Computed values

Compound & Space group & Case & Functional & Remark & Result \\
\hline
NiPtK$_{4}$H$_{4}$ & P4/mmm & uniaxially strained by -3% along [110], zero transverse strain & DFT (PBE) & - & strain energy 2.312 meV per atom; σ (uniaxial, tension positive) -1.260 GPa \\
ordered Si$_{0.5}$Ge$_{0.5}$ & Pmma & +2.4% biaxial strain parallel to (100), zero out-of-plane strain & r2SCAN+rVV10 & - & strain energy 16.10 meV per atom; mean biaxial stress (tension positive) 4.791 GPa \\
InScO$_{3}$ & R32 & +2% (0001) biaxial strain & DFT (PBE) & - & strain energy 9.863 meV per atom; mean biaxial stress (tension positive) 5.995 GPa \\
W$_{2}$Hf$_{2}$N$_{5}$ & C2/m & +4.5% biaxial strain parallel to (001), zero out-of-plane strain & PET-OMat-S (machine-learned potential) & - & strain energy 74.64 meV per atom; mean biaxial stress (tension positive) 20.09 GPa \\
TiF2Cl2 & Cmmm & +1% biaxial strain in the (010) plane & CHGNet 0.3.0+D3(BJ) (machine-learned potential) & - & strain energy 1.674 meV per atom; mean biaxial stress (tension positive) 1.122 GPa \\
ordered Si$_{0.5}$Ge$_{0.25}$Sn$_{0.25}$ & P3m1 & +1.6% strain applied along the [11-20] axis & PET-MAD-S 1.6 (machine-learned potential) & - & strain energy 1.679 meV per atom; σ (uniaxial, tension positive) 1.466 GPa \\
MoHfCN & P3m1 & +2.25% shear, axes [11-20] and [0001] & MACE-MPA-0 (machine-learned potential) & doubtful: it relaxed to a cell whose proportions differ from the given one's by over 8% & strain energy 1.879 meV per atom; stress in shear 2.443 GPa \\
ordered YCI$_{0.5}$Br$_{0.5}$ & - & sheet, ε = +2% along the shortest lattice translation, zero transverse strain & CHGNet 0.3.0 (machine-learned potential) & - & strain energy 0.644 meV per atom; uniaxial membrane stress (negative in compression) 0.441 N/m \\
Sn$_{3}$Sr$_{2}$BaO$_{6}$ & C2 & -3.6% (001) biaxial strain & PET-OMat-S (machine-learned potential) & - & strain energy 10.18 meV per atom; mean biaxial stress (tension positive) -2.549 GPa \\
YSc2InN4 & Pmm2 & -2% biaxial strain in the (001) plane & PET-OMAD-S (machine-learned potential) & - & strain energy 12.27 meV per atom; mean biaxial stress (tension positive) -8.214 GPa \\
RbCl & Pm-3m & +3.6% strain applied along the [110] axis & SevenNet-l3i5 (machine-learned potential) & - & strain energy 1.983 meV per atom; σ (uniaxial, tension positive) 0.530 GPa \\
Y2ScInN4 & R-3m & +1% biaxial strain in the (10-10) plane & PET-MAD-S 1.6+D3(BJ) (machine-learned potential) & - & strain energy 3.032 meV per atom; mean biaxial stress (tension positive) 3.591 GPa \\
Ru$_{3}$Sb$_{4}$ & C2/m & +1.5% strain applied along the [010] axis & PET-OMAD-S (machine-learned potential) & - & strain energy 1.446 meV per atom; σ (uniaxial, tension positive) 1.609 GPa \\
ordered W$_{0.75}$Mo$_{0.25}$S$_{0.5}$Se$_{1.5}$ & Pm & +1.5% strain applied along the [010] axis & MACE-MPA-0+D3(BJ) (machine-learned potential) & - & strain energy 2.732 meV per atom; σ (uniaxial, tension positive) 2.858 GPa \\
tetragonal WB & - & -3% biaxial strain parallel to (001), zero out-of-plane strain & DFT-LDA & doubtful & strain energy 53.06 meV per atom \\
ordered W$_{0.5}$Mo$_{0.5}$O$_{3}$ & Cmcm & -4.5% biaxial strain parallel to (001), zero out-of-plane strain & DFT (PBEsol) & doubtful & strain energy 78.65 meV per atom; mean biaxial stress (tension positive) -22.38 GPa \\
NbYO$_{4}$ & P2$_{1}$/c & -0.5% (100) biaxial strain & PET-OMAD-S (machine-learned potential) & - & strain energy 0.597 meV per atom; mean biaxial stress (tension positive) -1.476 GPa \\
B$_{6}$N$_{5}$P & R3 & -2.4% (0001) biaxial strain & PET-OMat-S (machine-learned potential) & - & strain energy 22.57 meV per atom; mean biaxial stress (tension positive) -22.88 GPa \\
ZnGaInO$_{4}$ & R3m & -1% strain applied along the [0001] axis & DFT (PBEsol) & - & strain energy 0.698 meV per atom; σ (uniaxial, tension positive) -1.756 GPa \\
Sc2GaAlO6 & Cm & -3% uniaxial strain along [010], other dimensions held & DFT (PBEsol) & - & strain energy 10.40 meV per atom; σ (uniaxial, tension positive) -10.50 GPa \\
GeSi7 & C2/m & +1.5% biaxial strain in the (010) plane & MACE-MPA-0 (machine-learned potential) & - & strain energy 5.190 meV per atom; mean biaxial stress (tension positive) 2.588 GPa \\
ordered LiTa$_{0.5}$Nb$_{0.5}$O$_{3}$ & C2 & uniaxially strained by +1% along [001], zero transverse strain & DFT (PBEsol) & - & strain energy 0.192 meV per atom; σ (uniaxial, tension positive) 1.021 GPa \\
ordered Ba$_{0.5}$Sr$_{0.5}$TiO$_{3}$ & Fm-3m & uniaxially strained by +3% along [111], zero transverse strain & rigid-ion Morse (force field) & - & strain energy 11.19 meV per atom; σ (uniaxial, tension positive) 9.345 GPa \\
ordered Ga$_{0.5}$Al$_{0.5}$P & P-4m2 & +2.4% (110) biaxial strain & GFN1-xTB (tight binding) & - & strain energy 7.699 meV per atom; mean biaxial stress (tension positive) 2.295 GPa \\